DFT results

## stepped Ir(211) with one Ir atom at a depth of 4.6 Å replaced by Co
r2SCAN+rVV10 on rescaled rev-vdW-DF2 geometries results
remark: the same calculation in rev-vdW-DF2 missed its lab check on pure metals
substitution energy (Co taken from ferromagnetic solid Co, Ir returned to solid Ir): 0.14 eV

## a Si dangling bond (backed by two Si and one Ge) near the interface of HfO2/SiO2 on Si0.5Ge0.5(001) strained to Si, 0.5 Å into the Si0.5Ge0.5 from interface 1, the upper (001) face of Si0.5Ge0.5 against SiO2, total charge 0, reaction: Si• + H2 → Si-H + H
r²SCAN results
remark: one path at one site in one model; the bonds that change differ from those named; the released atom ends up bonded, not free; only H's modes are counted; the same calculation in HSE06 missed its lab check
zero-point correction to the forward barrier (with hydrogen): -0.144 eV
zero-point correction to the forward barrier (with deuterium): -0.102 eV
zero-point correction to the reverse barrier (with hydrogen): -0.169 eV
zero-point correction to the reverse barrier (with deuterium): -0.120 eV
zero-point correction to the reaction energy (with hydrogen): 0.025 eV
zero-point correction to the reaction energy (with deuterium): 0.018 eV

## non-crystalline InGaZnO4, Zn atom (bonded to 4 O; 3.58 Å from the defect) at an O vacancy holding two H (charge +2; as one H on metal and a hydroxyl; the missing O was bonded to 2 Ga and 1 Zn; nearest metals Ga at 1.8 Å, Ga at 1.9 Å, Zn at 2.5 Å, Zn at 3.9 Å and Ga at 3.9 Å)
r²SCAN results
remark: not checked against measurements; a learned potential made the glass; without the cell's charged background, about 0.2 eV higher per unit of positive charge; with the core hole its sign may differ
initial-state Zn 1s binding-energy shift (relative to its element's mean in the defect-free film): 0.18 eV
initial-state Zn 1s binding-energy shift (relative to the same atom without the defect): 0.03 eV

## amorphous In-Ga-Zn oxide (In:Ga:Zn = 2:2:1), O atom (bonded to 2 In, 1 Ga and 1 Zn; 3.67 Å from the defect) at interstitial H (charge +1; as a hydroxyl; nearest metals Ga at 2.5 Å, In at 2.7 Å, Ga at 2.8 Å, Zn at 2.8 Å and In at 2.9 Å)
r²SCAN results
remark: such values missed their lab check; a learned potential made the glass
quadrupole coupling C_Q of ¹⁷O: 2.88 MHz
field-gradient asymmetry η: 0.79

## transition-state structure for N diffusing into the Ru(0001) slab, the most weakly bound atom of an adsorbed layer of 5.2 N atoms/nm² (3 per cell), with the others left on the surface, between its most stable site up to 2.15 Å deep and that 2.15 to 4.3 Å deep
rev-vdW-DF2 results
height of N above the clean surface's top atoms: -2.11 Å
distance from N to the nearest Ru: 1.84 Å
distance from N to the nearest other N of the layer: 3.55 Å
Bader charge of N: -0.94 e

## reaction of RhCl(CO)2 with N2H4 to form Rh(NH2NH)(CO)2 and HCl in the gas phase
PW6B95-D3(BJ)//ωB97X-D3(BJ) results
remark: the same calculation in ωB97M-V missed its lab check on transition metals' reaction enthalpies
reaction enthalpy at 298 K: -6.8 kJ/mol

## amorphous indium gallium zinc oxide with an atomic ratio of In:Ga:Zn = 10:1:1, O atom (bonded to 4 In; to 3 In and 1 Zn without the defect; 2.72 Å from the defect) at interstitial H (charge -1; as a hydroxyl; nearest metals In at 2.6 Å, Ga at 2.6 Å, Ga at 2.8 Å, In at 2.8 Å and In at 3.1 Å)
LAK on r2SCAN geometries results
remark: such values missed their lab check; a learned potential made the glass; it may ionize in a larger cell; metals trap two of the electrons, and in HSE06 such forms are almost never as stable as charge +1; includes a lasting rearrangement of the glass
quadrupole coupling C_Q of ¹⁷O: 2.89 MHz

## gaseous Mo(NtBu)Cl2, name: (tert-butylimido)dichloromolybdenum
binary-encounter-Bethe (BEB) theory on Hartree-Fock orbitals with an ωB97M-V threshold results
remark: not checked against measurements; Hartree-Fock's electronic state may differ from DFT's
electron-impact ionization rate coefficient (Maxwellian electrons, kT = 2 eV): 4.2e-16 m³/s
electron-impact ionization rate coefficient (Maxwellian electrons, kT = 3 eV): 3.6e-15 m³/s
electron-impact ionization rate coefficient (Maxwellian electrons, kT = 5 eV): 2.6e-14 m³/s
electron-impact ionization rate coefficient (Maxwellian electrons, kT = 10 eV): 1.4e-13 m³/s

## gaseous WF(OH), name: fluoro(hydroxo)tungsten
ωB97M-V//ωB97X-D3(BJ) results
remark: the singlet is spin-contaminated, so the true gap is probably about twice this; a ground state's spin is unsure
electronic energy of the singlet relative to the triplet: 0.35 eV

## H_i in a-Ga-Zn-O (Ga:Zn = 5:1), averaged over sites
r²SCAN results
remark: a learned potential made the glass; not checked against measurements; leaves out levels buried in the valence band, so may be too shallow; some of its traps are shallow in r2SCAN, and may ionise in a larger cell
filled Kohn-Sham defect level relative to the conduction band minimum (charge -1, as a hydroxyl beside two trapped electrons): -1.23 eV

## the reaction HiPr-amd* → iPr-amd* + H* on Al/Ni-terminated NiAl(110), HiPr-amd: N,N'-diisopropylacetamidine, iPr-amd: N,N'-diisopropylacetamidinate
harmonic transition-state theory on RPBE//rev-vdW-DF2 results
log10 of the forward rate constant in s⁻¹ (200 °C): 2.7
log10 of the forward rate constant in s⁻¹ (300 °C): 4.4
log10 of the forward rate constant in s⁻¹ (400 °C): 5.6
log10 of the backward rate constant in s⁻¹ (300 °C, per site at unit coverages): 6.2
log10 of the reaction probability per collision from the gas (300 °C): -14.6

## ZrO2 (polar orthorhombic, No. 29) doped with In and Ta on 12.5% and 12.5% of the cation sites respectively, zero stress, one Zr24In4Ta4O64 SQS supercell, coherent switching path through the t-phase
LDA results
remark: not checked against measurements
switching barrier: 47.3 meV per formula unit
energy of the reversed state relative to the start, with the dopants left in place: 0.5 meV per formula unit
spontaneous polarization (half the charge switched along c): 55.7 μC/cm²

## SiMe3(NMe2) adsorbed on diamond(100)-(2×1), with one H on each dimer atom, not dissociated, surface concentration 0.99E14 cm-2
ωB97M-V//r2SCAN+rVV10 results
remark: not checked against measurements
adsorption energy (negative if bound): -0.65 eV

## 0°-aligned PtSe2 van der Waals bilayer with no lateral offset (AbC AbC), site letters run upward through the stack, cations lowercase and anions uppercase
HSE06 on r2SCAN+rVV10 geometries results
remark: not checked against measurements
valence band maximum relative to the vacuum above (at 0.21 of the way from Γ to K): -5.502 eV
share of the valence band maximum on layer 1 from the bottom: 50 %
share of the valence band maximum on layer 2 from the bottom: 50 %
conduction band minimum relative to the vacuum above (at 0.50 of the way from Γ to M): -4.429 eV
share of the conduction band minimum on layer 1 from the bottom: 50 %
share of the conduction band minimum on layer 2 from the bottom: 50 %

## zinc blende AlN with Lu on 16.7% of the cation sites, stress-free, one quasi-random Al40Lu8N48 cell
PBEsol results
remark: not checked against measurements
energy relative to the wurtzite phase: 70.5 meV per formula unit

## wurtzite ZnO containing 25 at.% beryllium relative to total cations, (0001)-oriented film at +3% biaxial strain, single Zn36Be12O48 special quasirandom structure
LDA results
remark: not checked against measurements
lattice constant a: 3.146 Å
lattice constant c: 4.798 Å

## the gas-phase dissociation WH2Cl4 → WH2Cl3 + Cl
CCSD(T)//ωB97X-D3(BJ) results
remark: not checked against measurements; a structure keeps a stray imaginary mode
bond dissociation energy at 0 K: 2.67 eV

## the gas-phase dissociation ZrO(OH) → ZrO + OH
CCSD(T)//ωB97X-D3(BJ) results
remark: not checked against measurements; a ground state's spin is unsure
bond dissociation energy at 0 K: 5.11 eV

## gas-phase EI fragmentation SeHBr + e⁻ → [SeBr]⁺ + H + 2e⁻
PBE0-D3(BJ)//ωB97X-D3(BJ) results
remark: not checked against measurements
thermochemical threshold energy at 0 K: 11.95 eV

## In diffusion along the Σ9 (221)[1-10] symmetric tilt grain boundary in fcc Cu
RPBE results
remark: the same calculation in r2SCAN missed its lab check
segregation energy from its most stable site in bulk Cu (negative if bound): -0.41 eV

## one Si atom filling a single Sc vacancy 2.6 Å beneath the Al/Sc-terminated (111) facet of Al3Sc
RPBE on rescaled rev-vdW-DF2 geometries results
remark: the same calculation in rev-vdW-DF2 missed its lab check on pure metals
substitution energy (Si taken from solid Si, Sc returned to solid Sc): 2.63 eV
segregation energy (from the like site 4.9 Å deep, negative if this site is favored): -0.32 eV

## gaseous P(CH3)3, 10 Pa in 100 Pa N2
unimolecular rate theory on PBE0-D3(BJ) results
remark: the same calculation in ωB97M-V missed its lab check on main-group rates
log10 of an upper bound on the total one-step unimolecular decomposition rate in s⁻¹ (100 °C): -23.0
log10 of an upper bound on the total one-step unimolecular decomposition rate in s⁻¹ (200 °C): -14.1
log10 of an upper bound on the total one-step unimolecular decomposition rate in s⁻¹ (300 °C): -8.4
log10 of an upper bound on the total one-step unimolecular decomposition rate in s⁻¹ (400 °C): -4.3
temperature at which an upper bound on the total one-step unimolecular decomposition rate reaches 0.01 s⁻¹: 475 °C

## gas-phase reaction Cu(hfac)2(NCMe) → Cu(hfac)2 + MeCN, NCMe: acetonitrile, hfac: hexafluoroacetylacetonato
a collision-limit estimate on ωB97M-V//PBE0-D3(BJ) results
remark: not checked against measurements
log10 of an upper bound on the high-pressure rate constant in s⁻¹ (200 °C): 12.1
log10 of an upper bound on the high-pressure rate constant in s⁻¹ (300 °C): 13.1

## uncovered (110) face of molybdenum, N atom (in NH; bonded to H, and to 3 Mo of the surface) of the adsorbed product of the step NH2* → NH* + H* (earlier: NH2 is adsorbed alone), θ = 0.89 nm⁻²
r2SCAN+rVV10 results
remark: the product may have lower forms
bond length N-H: 1.02 Å
shortest bond length N-Mo (to the surface): 2.08 Å
longest bond length N-Mo (to the surface): 2.11 Å
height above the adsorbate-free surface's top heavy atom: 1.3 Å